Formula  Space group  System  Theory  Remark  Result
4H-SiC  P6₃mc, hexagonal  V_C-P_C, in its lowest form at each charge  r2SCAN  its two charges lie on unlike sites or axes; not checked against measurements  (+2/+1) CTL above the VBM 0.71 eV; pressure coefficient of ε(+2/+1) − E_V -5 meV/GPa; pressure coefficient of the energy separation from the (+2/+1) level up to the CBM 8 meV/GPa
monoclinic HfO₂  P2₁/c, monoclinic  Se_O center, on the 4e site with 3 Hf + 1 O neighbours at a mean 2.19 Å  HSE06  the host's gap may be too narrow  (+4/+2) CTL above the VBM 1.58 eV; (+4/+2) CTL below the CBM 4.10 eV; (+2/0) CTL above the VBM 2.26 eV; (+2/0) CTL below the CBM 3.42 eV